Calculated properties

PdNi3Ga3Al in R3, no. 146, neutral antisite Pd on the Al sublattice (Pd_Al), 32-atom cell / WC / near-Fermi-level density of states (DOS, window half-width ≈ 0.4 eV) 0.456 states/eV per atom
Zr3Pd4 in R-3, no. 148, Cu dopant on a Pd site (Cu_Pd) (site 2 of 3), 1 in 16 / r²SCAN+SOC / near-Fermi-level density of states (DOS, window half-width ≈ 0.4 eV) 0.698 states/eV per atom
V3Te2 in Fmmm, no. 69 / r²SCAN+D3(BJ) / near-Fermi-level density of states (DOS, window half-width ≈ 0.4 eV) 0.684 states/eV per atom
Ag2InSnTe4 in I-42m, no. 121, Bi dopant on an Ag site (Bi_Ag), 1 in 8 / HSEsol / near-Fermi-level density of states (DOS, window half-width ≈ 0.4 eV) 0.234 states/eV per atom
Pt2BiSe3 in R-3m, no. 166, In dopant on a Bi site (In_Bi), 1 in 4 / DFT-LDA / near-Fermi-level density of states (DOS, window half-width ≈ 0.4 eV) 0.388 states/eV per atom
MgRh3B in C2, no. 5 / DFT (PBEsol) / near-Fermi-level density of states (DOS, window half-width ≈ 0.4 eV) 0.640 states/eV per atom
Ti2NbVSi4 in Pmmm, no. 47 / DFT (PBEsol) / near-Fermi-level density of states (DOS, window half-width ≈ 0.4 eV) 0.590 states/eV per atom
TaMnIrRh in I-4m2, neutral Mn-on-Rh antisite, 32-atom cell / DFT (r2SCAN) (remark: doubtful: it relaxed to a cell whose proportions differ from the given one's by over 8%) / near-Fermi-level density of states (DOS, window half-width ≈ 0.4 eV) 0.524 states/eV per atom / spin polarisation near the Fermi level -6.90 % / total magnetic moment per cell 2.872 μ_B / largest on-site spin moment 4.035 μ_B
Ba5InSi2 in I4/mcm, neutral In vacancy, 32-atom cell / HSEsol / near-Fermi-level density of states (DOS, window half-width ≈ 0.4 eV) 0.565 states/eV per atom
Mo5CrC6 in Imm2, no. 44 / hybrid DFT (HSE06) / near-Fermi-level density of states (DOS, window half-width ≈ 0.4 eV) 0.177 states/eV per atom
Fe4Cu3CdO12 in Im-3, no. 204, neutral vacancy on the Fe sublattice (V_Fe), 40-atom cell / r²SCAN+rVV10 / near-Fermi-level density of states (DOS, window half-width ≈ 0.4 eV) 0.239 states/eV per atom / spin polarisation near the Fermi level -39.54 % / total magnetic moment per cell 22.19 μ_B / largest on-site spin moment 3.836 μ_B
Nb5WPtAl in Pmm2, no. 25 / BEEF-vdW / near-Fermi-level density of states (DOS, window half-width ≈ 0.4 eV) 1.177 states/eV per atom / W6PtAl–Nb6PtAl mixing energy (Pm-3 endmembers as reference) 15.71 meV/atom
delta-AuSn in P63/mmc, no. 194, Si dopant on a Sn site (Si_Sn), 6.25% Si / DFT (r2SCAN) / near-Fermi-level density of states (DOS, window half-width ≈ 0.4 eV) 0.307 states/eV per atom
BaIrNiAs2 in I-4m2, no. 119, neutral vacancy on the Ba sublattice (V_Ba), 25-atom cell / r²SCAN+rVV10 / near-Fermi-level density of states (DOS, window half-width ≈ 0.4 eV) 0.737 states/eV per atom
Sn3Si7 in Imm2, Bi substituting for Si (site 1 of 7), 1 in 21 / HISS / near-Fermi-level density of states (DOS, window half-width ≈ 0.4 eV) 0.122 states/eV per atom
Au2AgCuIn2 in P-4m2, no. 115, neutral H at an interstitial site (H_i), 24-atom cell / r²SCAN+SOC / near-Fermi-level density of states (DOS, window half-width ≈ 0.4 eV) 0.353 states/eV per atom